DFT results

formula & space group & system & method & result \\
\hline
AlN & - & Si_Al-Zn_Al complex, charge +1, C1 symmetry, atom: the defect's Si, with 4 N as neighbours & DFT-r2SCAN & Einstein wavenumber ν̃_E in the stiffest direction with the remaining atoms held fixed 575 cm^-1; second-highest vibrational wavenumber from the single-atom partial Hessian (all other atoms frozen) 548 cm^-1; Einstein wavenumber along the softest principal axis (all other atoms fixed) 535 cm^-1 \\
4H-SiC & P63mc & F on C's site next to vanadium (V, which isn't a vacancy) on Si's site, 4H polytype, charge -1, Cs symmetry, atom: the defect's F, with 1 Si and 1 V as neighbours & HSE06 at r2SCAN's lattice & Einstein wavenumber ν̃_E in the stiffest direction with the remaining atoms held fixed 731 cm^-1 \\